Calculated properties

CdZnBe2Te4 (space group Pc), carriers: holes; HSE06; HSE06 hole effective mass along the lightest direction 0.35 m_0; maximum effective mass of holes over all directions with the HSE06 hybrid functional 0.96 m_0; assured DOS mass m_d* for holes from HSE06 0.43 m_0; HSE06 hole complexity factor 0.9; assured p-type complexity factor at the HSE06 level 0.9; HSE06 minimum direct VB1–VB2 splitting near the VBM 0.07 eV
Ca3Be4P4F2 (space group I4/mmm), carriers: holes; HSE06; HSE06 hole effective mass along the lightest direction 0.37 m_0; assured DOS mass m_d* for holes from HSE06 2.23 m_0; HSE06 hole complexity factor 9.6; assured p-type complexity factor at the HSE06 level 8.0; HSE06 minimum direct VB1–VB2 splitting near the VBM 0.00 eV
PbCd2S3 (space group Pmn21), carriers: holes; HSE06; HSE06 hole effective mass along the lightest direction 0.31 m_0; maximum effective mass of holes over all directions with the HSE06 hybrid functional 5.13 m_0; assured DOS mass m_d* for holes from HSE06 2.00 m_0; HSE06 hole complexity factor 4.9; assured p-type complexity factor at the HSE06 level 4.9; HSE06 minimum direct VB1–VB2 splitting near the VBM 0.04 eV
orthorhombic MgBe2Te3 (space group #36), carriers: holes; HSE06; HSE06 hole effective mass along the lightest direction 0.40 m_0; maximum effective mass of holes over all directions with the HSE06 hybrid functional 0.86 m_0; assured DOS mass m_d* for holes from HSE06 0.51 m_0; HSE06 hole complexity factor 0.9; assured p-type complexity factor at the HSE06 level 0.9; HSE06 minimum direct VB1–VB2 splitting near the VBM 0.04 eV
CH3NH3TlGe2Cl6 (space group P1), carriers: holes; HSE06; HSE06 hole effective mass along the lightest direction 0.41 m_0; maximum effective mass of holes over all directions with the HSE06 hybrid functional 0.79 m_0; assured DOS mass m_d* for holes from HSE06 0.55 m_0; HSE06 hole complexity factor 1.0; assured p-type complexity factor at the HSE06 level 1.0; HSE06 minimum direct VB1–VB2 splitting near the VBM 1.07 eV
orthorhombic B3PS3 (space group #20), carriers: holes; HSE06; HSE06 hole effective mass along the lightest direction 0.65 m_0; maximum effective mass of holes over all directions with the HSE06 hybrid functional 0.80 m_0; assured DOS mass m_d* for holes from HSE06 0.83 m_0; HSE06 hole complexity factor 1.2; assured p-type complexity factor at the HSE06 level 1.2; HSE06 minimum direct VB1–VB2 splitting near the VBM 0.05 eV
monoclinic Tl4ScIn3S8 (space group #9), carriers: holes; HSE06; HSE06 hole effective mass along the lightest direction 1.32 m_0; maximum effective mass of holes over all directions with the HSE06 hybrid functional 1.60 m_0; assured DOS mass m_d* for holes from HSE06 1.18 m_0; HSE06 hole complexity factor 0.7; assured p-type complexity factor at the HSE06 level 0.7; HSE06 minimum direct VB1–VB2 splitting near the VBM 0.03 eV
IrSbS (space group Pca21), carriers: holes; HSE06; HSE06 hole effective mass along the lightest direction 0.68 m_0; maximum effective mass of holes over all directions with the HSE06 hybrid functional 0.87 m_0; assured DOS mass m_d* for holes from HSE06 1.35 m_0; HSE06 hole complexity factor 3.2; assured p-type complexity factor at the HSE06 level 2.1; HSE06 minimum direct VB1–VB2 splitting near the VBM 0.08 eV
triclinic In5Al3Te12 (space group #1), carriers: holes; HSE06; HSE06 hole effective mass along the lightest direction 0.24 m_0; maximum effective mass of holes over all directions with the HSE06 hybrid functional 1.78 m_0; assured DOS mass m_d* for holes from HSE06 0.58 m_0; HSE06 hole complexity factor 1.2; assured p-type complexity factor at the HSE06 level 1.2; HSE06 minimum direct VB1–VB2 splitting near the VBM 0.29 eV
orthorhombic AgMgAlTe3 (space group #20), carriers: holes; HSE06; HSE06 hole effective mass along the lightest direction 0.61 m_0; maximum effective mass of holes over all directions with the HSE06 hybrid functional 0.83 m_0; assured DOS mass m_d* for holes from HSE06 0.63 m_0; HSE06 hole complexity factor 0.8; assured p-type complexity factor at the HSE06 level 0.8; HSE06 minimum direct VB1–VB2 splitting near the VBM 0.07 eV
ZnBe3Se4 (space group Pmn21), carriers: holes; HSE06; HSE06 hole effective mass along the lightest direction 0.42 m_0; maximum effective mass of holes over all directions with the HSE06 hybrid functional 1.19 m_0; assured DOS mass m_d* for holes from HSE06 0.59 m_0; HSE06 hole complexity factor 0.9; assured p-type complexity factor at the HSE06 level 0.9; HSE06 minimum direct VB1–VB2 splitting near the VBM 0.08 eV
hexagonal Be2SeS (space group #186); HSE06; HSE06 hole effective mass along the lightest direction 0.38 m_0; maximum effective mass of holes over all directions with the HSE06 hybrid functional 1.58 m_0; HSE06 minimum direct VB1–VB2 splitting near the VBM 0.13 eV; assured DOS mass m_d* for holes from HSE06 0.55 m_0
monoclinic AgBeAlSe3 (space group #4), carriers: holes; HSE06; HSE06 hole effective mass along the lightest direction 0.83 m_0; maximum effective mass of holes over all directions with the HSE06 hybrid functional 2.01 m_0; assured DOS mass m_d* for holes from HSE06 0.95 m_0; HSE06 hole complexity factor 1.0; assured p-type complexity factor at the HSE06 level 0.9; HSE06 minimum direct VB1–VB2 splitting near the VBM 0.05 eV
orthorhombic Ag2MgSn2Cl8 (space group #34), carriers: holes; HSE06; HSE06 hole effective mass along the lightest direction 0.48 m_0; maximum effective mass of holes over all directions with the HSE06 hybrid functional 2.65 m_0; assured DOS mass m_d* for holes from HSE06 0.81 m_0; HSE06 hole complexity factor 1.3; assured p-type complexity factor at the HSE06 level 1.3; HSE06 minimum direct VB1–VB2 splitting near the VBM 0.05 eV
orthorhombic magnesium germanium nitride (space group #33), carriers: holes; HSE06; HSE06 hole effective mass along the lightest direction 0.46 m_0; maximum effective mass of holes over all directions with the HSE06 hybrid functional 3.08 m_0; assured DOS mass m_d* for holes from HSE06 1.52 m_0; HSE06 hole complexity factor 1.8; assured p-type complexity factor at the HSE06 level 1.8; HSE06 minimum direct VB1–VB2 splitting near the VBM 0.05 eV
AgMgBeAlTe4 (space group Pc), carriers: holes; HSE06; HSE06 hole effective mass along the lightest direction 0.41 m_0; maximum effective mass of holes over all directions with the HSE06 hybrid functional 1.12 m_0; assured DOS mass m_d* for holes from HSE06 0.58 m_0; HSE06 hole complexity factor 0.9; assured p-type complexity factor at the HSE06 level 0.9; HSE06 minimum direct VB1–VB2 splitting near the VBM 0.04 eV